Simulation summary

According to r2SCAN+U+rVV10, CeMnI6 in P-31m has an electrons per atom (filled shells, Ce 5d) of 2.2, an electrons per atom (filled shells, Ce 4f) of 1.1, a band centre from the valence band top (filled shells, Ce 4f) of -0.81 eV, an electrons per atom (filled shells, Mn 3d) of 5.3, a band centre from the valence band top (filled shells, Mn 3d) of -3.85 eV and an electrons per atom (filled shells, I 5p) of 5.3.
According to r2SCAN meta-GGA, cubic Sn₄Pt₃U₃ in No. 220 has an electrons per atom (filled shells, Sn 5s) of 1.3, a band centre from the Fermi level (filled shells, Sn 5s) of -7.38 eV, an electrons per atom (filled shells, Sn 5p) of 2.5 and a band centre from the Fermi level (filled shells, Sn 5p) of -2.67 eV.
According to r2SCAN+rVV10, orthorhombic KFrTe in No. 62 has an electrons per atom (filled shells, K 3p) of 6.0, a band centre from the valence band top (filled shells, K 3p) of -13.64 eV, an electrons per atom (filled shells, Te 5s) of 1.8, a band centre from the valence band top (filled shells, Te 5s) of -8.95 eV, an electrons per atom (filled shells, Te 5p) of 5.3 and a band centre from the valence band top (filled shells, Te 5p) of -0.34 eV.
At the r2SCAN meta-GGA level, zinc-blende beryllium polonide shows an electrons per atom (filled shells, Po 6p) of 4.0 and a band centre from the valence band top (filled shells, Po 6p) of -2.86 eV.
According to r2SCAN meta-GGA, hexagonal In₃La₅Sr in No. 189 has an electrons per atom (filled shells, La 5d) of 2.2, a band centre from the Fermi level (filled shells, La 5d) of -1.19 eV, an electrons per atom (filled shells, La 4f) of 0.1, a band centre from the Fermi level (filled shells, La 4f) of -0.74 eV, an electrons per atom (filled shells, In 5s) of 1.2 and a band centre from the Fermi level (filled shells, In 5s) of -5.10 eV.
According to r2SCAN meta-GGA, monoclinic PbAu₂Rb₂ in No. 15 has an electrons per atom (filled shells, Pb 6p) of 3.0 and a band centre from the Fermi level (filled shells, Pb 6p) of -2.11 eV.
At the r2SCAN meta-GGA level, orthorhombic Ag₄BrClF₂ in No. 59 shows an electrons per atom (filled shells, F 2p) of 5.7 and a band centre from the valence band top (filled shells, F 2p) of -3.87 eV.
At the r2SCAN+rVV10 level, monoclinic RhBa₆N₂Cl₃ in No. 12 shows an electrons per atom (filled shells, Cl 3p) of 5.7 and a band centre from the valence band top (filled shells, Cl 3p) of -4.64 eV.
At the r2SCAN meta-GGA level, Cr4RhIr3 in Pmma shows an electrons per atom (filled shells, Cr 3d) of 5.0, a band centre from the Fermi level (filled shells, Cr 3d) of -2.09 eV, an electrons per atom (filled shells, Rh 4d) of 8.3, a band centre from the Fermi level (filled shells, Rh 4d) of -2.96 eV, an electrons per atom (filled shells, Ir 5d) of 7.9 and a band centre from the Fermi level (filled shells, Ir 5d) of -3.30 eV.
According to r2SCAN+rVV10, triclinic C₁₇H₁₁N₂O₄Re in No. 2 has an electrons per atom (filled shells, N 2p) of 3.3, a band centre from the valence band top (filled shells, N 2p) of -5.50 eV, an electrons per atom (filled shells, H 1s) of 0.7, a band centre from the valence band top (filled shells, H 1s) of -6.55 eV, an electrons per atom (filled shells, Re 5d) of 5.7 and a band centre from the valence band top (filled shells, Re 5d) of -2.91 eV.
According to r2SCAN+rVV10, C16H14N2O3 in P-1 has an electrons per atom (filled shells, C 2p) of 2.7, a band centre from the valence band top (filled shells, C 2p) of -5.10 eV, an electrons per atom (filled shells, H 1s) of 0.7, a band centre from the valence band top (filled shells, H 1s) of -5.88 eV, an electrons per atom (filled shells, O 2p) of 4.5 and a band centre from the valence band top (filled shells, O 2p) of -4.21 eV.
According to r2SCAN meta-GGA, hexagonal Ru₃V in No. 194 has an electrons per atom (filled shells, V 3d) of 3.8, a band centre from the Fermi level (filled shells, V 3d) of -2.02 eV, an electrons per atom (filled shells, Ru 4d) of 7.2 and a band centre from the Fermi level (filled shells, Ru 4d) of -2.93 eV.
According to r2SCAN meta-GGA, triclinic NbTiMnSe₄ in No. 1 has an electrons per atom (filled shells, Mn 3d) of 5.4, a band centre from the Fermi level (filled shells, Mn 3d) of -3.61 eV, an electrons per atom (filled shells, Ti 3d) of 2.8, a band centre from the Fermi level (filled shells, Ti 3d) of -2.47 eV, an electrons per atom (filled shells, Nb 4d) of 4.1 and a band centre from the Fermi level (filled shells, Nb 4d) of -2.92 eV.
At the r2SCAN meta-GGA level, monoclinic In₃Co₂La₃ in No. 12 shows an electrons per atom (filled shells, La 5d) of 2.3, a band centre from the Fermi level (filled shells, La 5d) of -2.09 eV, an electrons per atom (filled shells, La 4f) of 0.2, a band centre from the Fermi level (filled shells, La 4f) of -1.28 eV, an electrons per atom (filled shells, Co 3d) of 8.0 and a band centre from the Fermi level (filled shells, Co 3d) of -1.54 eV.
According to r2SCAN meta-GGA, monoclinic BiSrO₂F in No. 11 has an electrons per atom (filled shells, F 2p) of 5.8 and a band centre from the valence band top (filled shells, F 2p) of -3.12 eV.
According to r2SCAN meta-GGA, orthorhombic CuLa₂As₃O in No. 62 has an electrons per atom (filled shells, As 4s) of 1.6, a band centre from the Fermi level (filled shells, As 4s) of -10.83 eV, an electrons per atom (filled shells, As 4p) of 3.5, a band centre from the Fermi level (filled shells, As 4p) of -2.96 eV, an electrons per atom (filled shells, O 2p) of 4.7 and a band centre from the Fermi level (filled shells, O 2p) of -4.41 eV.
At the r2SCAN+rVV10 level, triclinic Bi₄Pt₄Ba₃ in No. 2 shows an electrons per atom (filled shells, Bi 6p) of 3.7 and a band centre from the Fermi level (filled shells, Bi 6p) of -2.98 eV.
According to r2SCAN meta-GGA, rhombohedral Rh₃Sc₂Si in No. 166 has an electrons per atom (filled shells, Sc 3d) of 1.7, a band centre from the Fermi level (filled shells, Sc 3d) of -2.41 eV, an electrons per atom (filled shells, Rh 4d) of 8.4, a band centre from the Fermi level (filled shells, Rh 4d) of -2.91 eV, an electrons per atom (filled shells, Si 3p) of 2.9 and a band centre from the Fermi level (filled shells, Si 3p) of -4.16 eV.
According to r2SCAN meta-GGA, tetragonal Zn₂RhNi in No. 123 has an electrons per atom (filled shells, Ni 3d) of 9.1, a band centre from the Fermi level (filled shells, Ni 3d) of -1.31 eV, an electrons per atom (filled shells, Rh 4d) of 8.8, a band centre from the Fermi level (filled shells, Rh 4d) of -2.31 eV, an electrons per atom (filled shells, Zn 3d) of 10 and a band centre from the Fermi level (filled shells, Zn 3d) of -7.02 eV.
According to r2SCAN meta-GGA, orthorhombic IrErGe₂ in No. 71 has an electrons per atom (filled shells, Er 5d) of 2.1, a band centre from the Fermi level (filled shells, Er 5d) of -3.03 eV, an electrons per atom (filled shells, Ir 5d) of 8.1, a band centre from the Fermi level (filled shells, Ir 5d) of -3.25 eV, an electrons per atom (filled shells, Ge 4s) of 1.4 and a band centre from the Fermi level (filled shells, Ge 4s) of -9.16 eV.
At the r2SCAN meta-GGA level, cubic PtPdMo₃N in No. 198 shows an electrons per atom (filled shells, N 2p) of 4.0 and a band centre from the Fermi level (filled shells, N 2p) of -6.10 eV.
According to r2SCAN meta-GGA, tetragonal In₃Pd₁₂Y in No. 123 has an electrons per atom (filled shells, Y 4d) of 2.0, a band centre from the Fermi level (filled shells, Y 4d) of -2.67 eV, an electrons per atom (filled shells, Pd 4d) of 9.3, a band centre from the Fermi level (filled shells, Pd 4d) of -2.47 eV, an electrons per atom (filled shells, In 5s) of 1.1 and a band centre from the Fermi level (filled shells, In 5s) of -5.83 eV.
At the r2SCAN meta-GGA level, cubic SnTe₃O₈ in No. 206 shows an electrons per atom (filled shells, Sn 5s) of 0.6, a band centre from the valence band top (filled shells, Sn 5s) of -6.87 eV, an electrons per atom (filled shells, Sn 5p) of 0.9, a band centre from the valence band top (filled shells, Sn 5p) of -4.29 eV, an electrons per atom (filled shells, Te 5s) of 1.4 and a band centre from the valence band top (filled shells, Te 5s) of -7.83 eV.
According to r2SCAN+rVV10, monoclinic C₁₄H₁₄I₂N₂O₂Pt in No. 14 has an electrons per atom (filled shells, N 2p) of 3.1, a band centre from the valence band top (filled shells, N 2p) of -5.99 eV, an electrons per atom (filled shells, H 1s) of 0.6, a band centre from the valence band top (filled shells, H 1s) of -6.23 eV, an electrons per atom (filled shells, Pt 5d) of 8.6 and a band centre from the valence band top (filled shells, Pt 5d) of -1.97 eV.
At the r2SCAN meta-GGA level, monoclinic K₃HoP₂O₈ in No. 11 shows an electrons per atom (filled shells, O 2p) of 5.1 and a band centre from the valence band top (filled shells, O 2p) of -2.41 eV.
At the r2SCAN meta-GGA level, trigonal Co₂ScYGe₂ in No. 164 shows an electrons per atom (filled shells, Y 4d) of 2.1, a band centre from the Fermi level (filled shells, Y 4d) of -2.23 eV, an electrons per atom (filled shells, Sc 3d) of 2.0, a band centre from the Fermi level (filled shells, Sc 3d) of -2.38 eV, an electrons per atom (filled shells, Co 3d) of 7.9 and a band centre from the Fermi level (filled shells, Co 3d) of -2.09 eV.
At the r2SCAN meta-GGA level, tetragonal BaGeN₂ in No. 122 shows an electrons per atom (filled shells, N 2p) of 4.5 and a band centre from the valence band top (filled shells, N 2p) of -2.15 eV.
At the r2SCAN meta-GGA level, hexagonal dicalcium stannide in No. 194 shows an electrons per atom (filled shells, Sn 5s) of 1.7, a band centre from the Fermi level (filled shells, Sn 5s) of -7.26 eV, an electrons per atom (filled shells, Sn 5p) of 4.4 and a band centre from the Fermi level (filled shells, Sn 5p) of -1.82 eV.
According to r2SCAN+rVV10, C20H14Br4N6O6 in P-1 has an electrons per atom (filled shells, C 2p) of 2.5, a band centre from the valence band top (filled shells, C 2p) of -5.34 eV, an electrons per atom (filled shells, H 1s) of 0.6, a band centre from the valence band top (filled shells, H 1s) of -6.47 eV, an electrons per atom (filled shells, O 2p) of 4.7 and a band centre from the valence band top (filled shells, O 2p) of -4.28 eV.
At the r2SCAN meta-GGA level, monoclinic SnAuPd₄ in No. 12 shows an electrons per atom (filled shells, Pd 4d) of 9.4, a band centre from the Fermi level (filled shells, Pd 4d) of -2.59 eV, an electrons per atom (filled shells, Au 5d) of 9.7, a band centre from the Fermi level (filled shells, Au 5d) of -4.48 eV, an electrons per atom (filled shells, Sn 5s) of 1.4 and a band centre from the Fermi level (filled shells, Sn 5s) of -8.22 eV.
At the r2SCAN meta-GGA level, monoclinic Ga₃Mo₂Ta₄C₃ in No. 15 shows an electrons per atom (filled shells, Ta 5d) of 3.9, a band centre from the Fermi level (filled shells, Ta 5d) of -3.77 eV, an electrons per atom (filled shells, Mo 4d) of 5.2, a band centre from the Fermi level (filled shells, Mo 4d) of -3.42 eV, an electrons per atom (filled shells, Ga 4s) of 1.1 and a band centre from the Fermi level (filled shells, Ga 4s) of -6.96 eV.
At the r2SCAN+rVV10 level, monoclinic K₂C₆O₄Br₂·2H₂O in No. 14 shows an electrons per atom (filled shells, O 2p) of 4.8, a band centre from the valence band top (filled shells, O 2p) of -4.12 eV, an electrons per atom (filled shells, Br 4p) of 5.0 and a band centre from the valence band top (filled shells, Br 4p) of -2.91 eV.